We ran DD-RSH-CAM on In-site Zr (ZrIn) in indium monoarsenide (remark: this method missed its lab check) and found that its highest stable charge is 1 e and its lowest stable charge is 0.00 e. We ran r²SCAN ΔSCF on r²SCAN+rVV10 geometries on a Hf atom (in C6H16HfN2; bonded to 2 N, and to 3 O of the surface) of the adsorbed product of the step O-H* + O-Hf(NEtMe)3* → (O)2Hf(NEtMe)2* + HNEtMe (earlier: Hf(NEtMe)4 binds at O-H and loses NEtMe as HNEtMe) on hydroxylated monoclinic HfO2(-111), with 2.3 terminal OH and 2.3 bridging OH per nm² (coverage 0.76 per nm²) (remark: its lab check passed, but had no case like this; the product may have lower forms; less sure for a transition metal in a compound) and found that its core-level Hf 4f7/2 binding-energy shift (relative to the substrate's own line) is -0.76 eV, its initial-state part of the Hf 4f7/2 shift (relative to the substrate's own line) is -0.83 eV and its final-state (screening) part of the Hf 4f7/2 shift (relative to the substrate's own line) is 0.07 eV. We ran DFT-r2SCAN on S at the Σ11 (332)[1$\bar{1}$0] STGB in bcc Mo (one solute per 0.93 nm² of boundary area) (remark: this method missed its lab check) and found that its segregation energy from a substitutional site in bulk Mo (negative if bound) (most stable site) is -2.26 eV. When the gas-phase dissociative ionization e⁻ + FeI2(CO)2 → FeI(CO)2⁺ + I + 2 e⁻ is calculated with B2GP-PLYP-D3(BJ)//ωB97X-D3(BJ) (remark: not checked against measurements; a ground state's spin is unsure), the thermochemical threshold energy at 0 K is 9.82 eV. We ran DFT-HSE06 on interstitial Ge in zinc-blende SiGe (space group F-43m) (an ordered alloy, in its lowest form at each charge) (remark: not checked against measurements) and found that its change in formation energy at a hydrostatic volume change of -1.5% (charge +2, Fermi level at the valence band top) is 162 meV, its change in formation energy at a hydrostatic volume change of +1.5% (charge +2, Fermi level at the valence band top) is -156 meV, its change in formation energy at -2% biaxial strain in the (001) plane in the most favourable orientation (charge +2, Fermi level at the valence band top) is 474 meV, its change in formation energy at +2% biaxial strain in the (001) plane in the most favourable orientation (charge +2, Fermi level at the valence band top) is 74 meV, its change in formation energy at -1% strain under uniaxial stress along [110] in the most favourable orientation (charge +2, Fermi level at the valence band top) is 207 meV and its change in formation energy at +1% strain under uniaxial stress along [110] in the most favourable orientation (charge +2, Fermi level at the valence band top) is 16 meV. When CH$_3$CH(CH$_3$)OH* decomposition to CH$_3$CH(CH$_2$)OH* + H* over Ru(0001) in the presence of coadsorbed ethylcyclopentadienyl (EtCp) at 1.9 nm⁻² (in-plane cell area 1.59 nm²) is calculated with optB88-vdW//rev-vdW-DF2 (remark: the same calculation in rev-vdW-DF2 missed its lab check on clean surfaces' barriers; any barrier to entering the layer is left out), the energy of the transition state relative to the gas-phase reactant is 0.12 eV. We ran DFT-r2SCAN on mode I cleavage on (110) in zinc(II) sulfide (space group F$\bar{4}$3m) (cleaved between atomic layers 1.91 Å apart, each surface terminated by both Zn and S) and found that its density of broken bonds is 9.7 per nm² and its longitudinal elastic stiffness along the plane's normal is 137 GPa. When an O atom (bonded to 1 In, 1 Ga and 2 Zn; 2.65 Å from the defect) at an O vacancy (charge 0; the missing O was bonded to 1 In, 1 Ga and 2 Zn; nearest metals In at 1.7 Å, Ga at 1.7 Å, Zn at 2.4 Å, Zn at 2.8 Å and In at 3.6 Å) in amorphous InGaZnO4 is calculated with HSE06 on r²SCAN geometries (remark: such values missed their lab check; a learned potential made the glass; the sign means little, as η is near 1), the quadrupole coupling C_Q of ¹⁷O is 3.05 MHz. When α-PbO2-type TiO2 with 1 Ba for Ti and 1 O vacancy in 16 formula units (lowest arrangement found, stress-free) is calculated with r²SCAN+rVV10 (remark: this method missed its lab check; the rutile cell is partly reconstructed; the rutile cell can't hold a distortion that may lower it; the α-PbO2-type cell is partly reconstructed; these methods wrongly put other TiO2 phases below rutile; the α-PbO2-type cell's phonons weren't tested), the energy relative to the rutile phase is -48.6 meV per formula unit. We ran ωB97M-V//ωB97X-D3(BJ) on the gas-phase dissociation InMe(hfac)⁻ → InMe + hfac⁻ (hfac: hexafluoroacetylacetonato) (remark: not checked against measurements) and found that its dissociation energy at 0 K is 1.04 eV. When the gas-phase reaction CH3C(O)OH + cyclo[CH2SiH2CH2SiH2] → CH3SiH2CH2SiH2OC(CH3)O (second reactant: a molecular model of a carbosilane ring of two Si; surface modeled: a low-k organosilicate) is calculated with PBE0-D3(BJ)//ωB97X-D3(BJ) (remark: not checked against measurements), the reaction enthalpy at 298 K is -165.6 kJ/mol. When the gas-phase reaction LiBr → Li + Br is calculated with r²SCAN-D4//PBE0-D3(BJ) (remark: not checked against measurements), the bond dissociation enthalpy at 298 K is 406.6 kJ/mol. When 180° domain wall on (010) in ferroelectric orthorhombic Pca2_1 HfO$_2$ with N substituted for O at the wall (tetragonal order reversed and polar layers in registry across the DW (local Pbca structure), defect charge -1, site (0.25, 0.75, 0.25) of the nonpolar reference cell, O site coordination 3, 1 defect/53 Å² of DW, DW propagation by O displacement across the cation plane) is calculated with HSE06 on r²SCAN+rVV10 geometries (remark: not checked against measurements; uncorrected for its images' field, which can attract the wall), the barrier for the wall to step through the defect (easier direction) is 0.926 eV, the barrier for the wall to step through the defect (harder direction) is 0.984 eV, the highest overall climb for the wall to pass the defect (easier direction) is 0.991 eV and the highest overall climb for the wall to pass the defect (harder direction) is 1.033 eV. When Y in place of Hf at the 180° domain wall on (100) in polar orthorhombic (Pca21) Hf0.5Zr0.5O2 (with the tetragonal pattern kept and the polar layers in register, cations ordered in planes that alternate along c, charge -1, defect at (0, 0, 0) of the non-polar parent's cell, one defect per 51 Å² of wall, wall moving with oxygen staying in its cation tetrahedron) is calculated with r²SCAN+rVV10 (remark: not checked against measurements; depends on the cell's width), the barrier for the same area of wall without the defect is 0.281 eV. When bond scission in MoO(NH)Cl$_3$* to give MoOCl$_3$* and NH* on a β-Mo$_2$N(001) slab terminated by Mo and N atoms is calculated with harmonic transition-state theory on optB88-vdW//rev-vdW-DF2 (remark: the same calculation in rev-vdW-DF2 missed its lab check on barriers), the log10 of the forward rate constant in s⁻¹ (200 °C) is 2.3, the log10 of the forward rate constant in s⁻¹ (300 °C) is 4.2, the log10 of the forward rate constant in s⁻¹ (400 °C) is 5.5 and the log10 of the backward rate constant in s⁻¹ (300 °C, per site at unit coverages) is -1.9. We ran ωB97M-V//ωB97X-D3(BJ) on gaseous Hf(NCO)2 (name: bis(isocyanato)hafnium) (remark: not checked against measurements; spin-contaminated) and found that its anion vertical detachment energy is 1.53 eV. When an individual Ru adatom on Rh(111) in the presence of 0.25 ML of coadsorbed I is calculated with DFT-PBEsol (remark: functionals disagree on its spin; the added element's arrangement is assumed), the distance to the nearest Rh atom (at the easiest hop's saddle) is 2.36 Å, the height above the clean surface's outermost atom (at the easiest hop's saddle) is -0.07 Å, the Bader charge (at the easiest hop's saddle) is 0.14 e and the magnitude of its Hirshfeld spin moment (at the easiest hop's saddle) is 0.31 μB. We ran ωB97M-V//r²SCAN+rVV10 on the reaction MoOCl4* + H2 → MoHCl4(OH)* on amorphous Ta2O5 with 4.7 OH per nm², carrying the product of MoCl5 → MoCl4* + Cl* (with one of the surface's O pulled off it and onto the Mo in the product's settled form) (1.27 nm² cell) (remark: not checked against measurements; one patch of a glass that a learned potential made; the precursor's own reaction is doubtful; the reference surface relaxed to a lower form; the slab has a lower form) and found that its reaction energy (from the separated reactants to the adsorbed products) is 0.84 eV. When the gas-phase dipolar dissociation e⁻ + Te(SiH$_3$)Cl → TeCl⁻ + SiH$_3$⁺ + e⁻ is calculated with r²SCAN-D4//ωB97X-D3(BJ) (remark: not checked against measurements), the thermochemical threshold energy at 0 K is 8.48 eV. When solid C3H9Cl3N2Si (SMILES CN(C)N(C)[Si](Cl)(Cl)Cl) (molecular crystal in the P21/c structure, primitive cell of 4 formula units) is calculated with rev-vdW-DF2 (remark: this method missed its lab check on differences between like compounds), the change in zero-point energy on sublimation is -2.6 kJ/mol. We ran transition-state theory on rev-vdW-DF2//r²SCAN+rVV10 on the reaction O-H* + RuCpEt(CO)2 → O-Ru(C5H5)(CO)2* + C2H6 (RuCpEt(CO)2 = dicarbonyl(cyclopentadienyl)(ethyl)ruthenium) on amorphous WO3 with 4.1 OH per nm² (a model of tungsten's native oxide) (1.46 nm² cell, gas at 10 Pa) (remark: not checked against measurements; one patch of a glass that a learned potential made) and found that its Arrhenius activation energy of desorption of the gaseous product (250 °C) is 0.16 eV and its log10 of the rate constant of desorption of the gaseous product in s⁻¹ (250 °C) is 12.3. When the gas-phase reaction Fe(C6H6)(C4H6) → Fe(C4H6) + C6H6 (C4H6: butadiene) is calculated with a collision-limit estimate on ωB97M-V//PBE0-D3(BJ) (remark: not checked against measurements; unsure, as CCSD(T) disagrees), the log10 of an upper bound on the high-pressure rate constant in s⁻¹ (200 °C) is 2.0, the log10 of an upper bound on the high-pressure rate constant in s⁻¹ (300 °C) is 5.2 and the log10 of an upper bound on the high-pressure rate constant in s⁻¹ (400 °C) is 7.4. When free-standing wz-ZnO(11$\bar{2}$0) (bulk space group P6_3mc, thickness of 3 cation layers) (uncovered surfaces) is calculated with r²SCAN on r²SCAN+rVV10 geometries (remark: not checked against measurements), the surface energy (mean of both faces) is 1.21 J/m2, the energy relative to the bulk wurtzite (P63mc) phase is 731.4 meV per cation and the magnitude of the difference between its faces' vacuum levels is 0.00 eV. We ran r²SCAN with semicore states on a Zn atom (bonded to 4 O at 1.95 to 2.00 Å) (the lower in coupling of 2 such) in amorphous In-Zn oxide (In:Zn = 1:2) (defect-free, quenched sample 1) (remark: such values missed their lab check; a learned potential made the glass) and found that its quadrupole coupling C_Q of ⁶⁷Zn is -14.3 MHz.